{"compound": "RbLaW2O8", "space_group": "C2/m", "method": "r2SCAN+rVV10", "calculated density [g/cm³]": 6.87, "energy above the lowest-energy combination of other phases [meV/atom]": -23, "cohesive energy (E_coh) [eV atom⁻¹]": 6.52}
{"compound": "triclinic NbY7Si8O28", "space_group": "P1, #1", "method": "r²SCAN", "calculated density [g/cm³]": 4.11, "energy above the lowest-energy combination of other phases [meV/atom]": 32, "cohesive energy (E_coh) [eV atom⁻¹]": 6.85}
{"compound": "AuBe8Ge7As16", "space_group": "I-4", "method": "r²SCAN", "calculated density [g/cm³]": 5.17, "energy above the lowest-energy combination of other phases [meV/atom]": 45, "cohesive energy (E_coh) [eV atom⁻¹]": 3.52, "electronic density of states at the Fermi level N(EF) [per eV per atom]": 0.18}
{"compound": "triclinic Bi16FeMg7Ca16", "space_group": "P1, #1", "method": "r2SCAN+rVV10", "calculated density [g/cm³]": 5.69, "energy above the lowest-energy combination of other phases [meV/atom]": 29, "cohesive energy (E_coh) [eV atom⁻¹]": 3.20}